First-principles data

crystal  symmetry  case  functional  remark  result
amorphous HfO2 with 6.7 OH per nm²  -  reaction HfCl4 → HfCl3* + Cl* at a full inhibitor layer of iodoethane (bound by EtI → C2H5* + I*; 1.7 per nm²), less one molecule per cell,, 1.19 nm² cell  r²SCAN+rVV10  one patch of a glass that a learned potential made  Bader charge on the reacting O atom in the transition state -1.31 e; Bader charge on the reacting Cl atom in the transition state -0.72 e
cubic BAs  F-43m, cubic  P at the B position (PB), net charge: +1, unpaired electrons: 1  PBEsol (partly with r²SCAN force constants) + T-matrix  not checked against measurements; leaves out scattering by the defect's spin or reorientation; rough, as its electronic state depends on the k-points  resonant frequency of phonon–defect scattering 2.8 THz
amorphous In-Ga-Zn oxide (In:Ga:Zn = 4:1:1)  -  In atom (bonded to 5 O; 3.75 Å from the defect) at interstitial H (charge -1; as H on metal; nearest metals In at 1.9 Å, In at 2.0 Å, Ga at 2.8 Å, In at 3.0 Å and In at 3.1 Å)  HSE06 on r²SCAN geometries  such values missed their lab check, which had only other elements; a learned potential made the glass; usually not the lowest form at this charge  quadrupole coupling constant C_Q of ¹¹⁵In 302 MHz
Rh(C2H4)2Cp adsorbed on Rh(211)  -  -  detailed balance with unit sticking on optB88-vdW//rev-vdW-DF2  the same calculation in rev-vdW-DF2 missed its lab check on binding energies; some starts fell apart, so it may be short-lived  lg(k_des/s⁻¹) at T = 200 °C -12.2; lg(k_des/s⁻¹) at T = 300 °C -6.8; lg(k_des/s⁻¹) at T = 400 °C -3.0